1. Li3Sr2CaAs3 (P-6m2, #187): DFT (r2SCAN) net magnetization 0.00 μ_B/atom
2. Li3La3Sb4 (I-43d, #220): r²SCAN+rVV10 net magnetization 0.00 μ_B/atom
3. CeNiIr4 (R3m, #160): DFT (r2SCAN) net magnetization 0.00 μ_B/atom
4. CaLa2Os2Be2 (I4/mmm, #139): r²SCAN+rVV10 net magnetization 0.00 μ_B/atom
5. Tl2AgAuCl4 (Fmmm, #69): DFT (r2SCAN) net magnetization 0.00 μ_B/atom
6. AgScSn2S6 (C2/m, #12): DFT (r2SCAN) net magnetization 0.00 μ_B/atom
7. SrCa2P2 (P-3m1): r²SCAN+rVV10 net magnetization 0.00 μ_B/atom
8. ScCoC2 (Amm2, #38): DFT (r2SCAN) net magnetization 0.00 μ_B/atom
9. Ba2NiIrO6 (Fm-3m): DFT (r2SCAN) (remark: the magnetic order is undecided) net magnetization 0.00 μ_B/atom
10. NiTaO4 (P2, #3): DFT (r2SCAN) net magnetization 0.00 μ_B/atom
11. C12N8S2 (Pnnm, #58): r²SCAN+D4 net magnetization 0.00 μ_B/atom
12. RbMgNbO4 (P21/m, #11): r²SCAN+rVV10 net magnetization 0.00 μ_B/atom
13. Cs2Zn3SnAs4 (P42/mcm, #132): r²SCAN+rVV10 net magnetization 0.00 μ_B/atom
14. K2MnVF6 (Fm-3m): DFT (r2SCAN) net magnetization 0.20 μ_B/atom
15. Na2FeO3 (C2, #5): hybrid DFT (HSE06) net magnetization 0.00 μ_B/atom
16. KPdCrF6 (F-43m): r²SCAN+U net magnetization 0.56 μ_B/atom
17. NaMgBi (Pnma, #62): DFT (PBE) net magnetization 0.00 μ_B/atom
18. Cs2CuFeBr6 (I4/mmm, #139): r²SCANh net magnetization 0.00 μ_B/atom
19. Ag2CO3 (Cmcm, #63): optB86b-vdW net magnetization 0.00 μ_B/atom
20. Mg3TeSe2 (Imm2, #44): HSEsol net magnetization 0.00 μ_B/atom
21. ZrMn2Ge2 (I4/mmm, #139): DFT (r2SCAN) net magnetization 0.99 μ_B/atom
22. V5OF8 (Immm, #71): r²SCAN+U (remark: the magnetic order is undecided) net magnetization 0.21 μ_B/atom
23. Ca2ZnMn3N4 (P3m1, #156): r²SCAN+rVV10 net magnetization 0.00 μ_B/atom
24. K2Ag2SiTe4 (P2/c): r²SCAN+rVV10 net magnetization 0.00 μ_B/atom